Calculated properties

PET-OMAD-S+D3(BJ) (machine-learned potential) predicts that Ba3AlAs3 in Cmce, No. 64 (+1.5% biaxial strain in the (001) plane) has a total energy per atom referenced to zero strain of 3.815 meV/atom and an average in-plane normal stress (+ tensile, − compressive) of 1.287 GPa.
MACE-MPA-0 (machine-learned potential) gives SrPbHfTiO6 in I-4, No. 82 (+2% biaxial strain in the (100) plane, other dimensions held) a total energy per atom referenced to zero strain of 7.854 meV/atom and an average in-plane normal stress (+ tensile, − compressive) of 4.069 GPa.
PET-OMat-S (machine-learned potential) predicts that AgCu3As4S4 in Pm, No. 6 (-3% biaxial strain in the (001) plane, other dimensions held) has a total energy per atom referenced to zero strain of 17.34 meV/atom and an average in-plane normal stress (+ tensile, − compressive) of -4.797 GPa.
CHGNet 0.3.0 (machine-learned potential) gives CoRh2CuAl8 in Cmmm, No. 65 (-2% biaxial strain in the (100) plane) a total energy per atom referenced to zero strain of 5.198 meV/atom and an average in-plane normal stress (+ tensile, − compressive) of -2.443 GPa.
PET-OMAD-S+D3(BJ) (machine-learned potential) gives LiAuI4 in P2_1/c, No. 14 (+1% biaxial strain in the (001) plane) a total energy per atom referenced to zero strain of 0.671 meV/atom and an average in-plane normal stress (+ tensile, − compressive) of 0.354 GPa.
CHGNet 0.3.0 (machine-learned potential) predicts that MgZn3O4 in Pm (+0.75% shear strain between [001] and [100]) has a total energy per atom referenced to zero strain of 0.074 meV/atom and a shearing stress (τ) of 0.256 GPa.
CHGNet 0.3.0 (machine-learned potential) predicts that rock-salt CeTe (+1.5% biaxial strain in the (001) plane) has a total energy per atom referenced to zero strain of 5.063 meV/atom and an average in-plane normal stress (+ tensile, − compressive) of 1.554 GPa.
PBEsol predicts that MgTe3 in P-42_1m, No. 113 (-2% biaxial strain in the (001) plane) has a total energy per atom referenced to zero strain of 7.898 meV/atom and an average in-plane normal stress (+ tensile, − compressive) of -1.925 GPa.
PET-OMat-S (machine-learned potential) predicts that anatase TiO2 in I4_1/amd, No. 141 (-1% biaxial strain in the (001) plane) has a total energy per atom referenced to zero strain of 2.050 meV/atom and an average in-plane normal stress (+ tensile, − compressive) of -2.727 GPa.
LDA (VWN) predicts that BN in Fmm2, No. 42 (+2.4% uniaxial strain along [100], other dimensions held) (remark: doubtful: it includes the strain energy of another functional's geometry) has a total energy per atom referenced to zero strain of 26.02 meV/atom.
SevenNet-0 (machine-learned potential) gives Li2NiIn in F-43m, No. 216 (+2.4% biaxial strain in the (111) plane, other dimensions held) a total energy per atom referenced to zero strain of 6.831 meV/atom and an average in-plane normal stress (+ tensile, − compressive) of 2.806 GPa.
PBEsol predicts that MnSiN2 in Pna2_1, No. 33 (+3.6% biaxial strain in the (001) plane, other dimensions held) (remark: doubtful) has a total energy per atom referenced to zero strain of 31.79 meV/atom.